{"formula": "LaCo₂Ge₂", "sg": "I4/mmm", "xc": "HSE06", "density of states within about 0.4 eV of the Fermi energy [states/eV per atom]": 0.290}
{"formula": "ordered Cs₀.₇₅Rb₁.₂₅Te", "sg": "Pm", "xc": "r²SCAN", "relative permittivity ε_r (electronic contribution, averaged over directions)": 3.691, "long-wavelength refractive index n_∞ averaged over polarisation directions": 1.921}
{"formula": "CdSnGeO5", "sg": "C2/c", "xc": "r²SCAN", "electron effective mass [m_0]": 0.27}
{"formula": "Fr2RbH3", "sg": "I4/mmm", "case": "-3% biaxial strain in the (100) plane, other dimensions held", "xc": "revTPSS", "ΔE vs. the undeformed cell [meV per atom]": 5.056, "mean in-plane stress σ_∥ (positive = tensile) [GPa]": -0.814}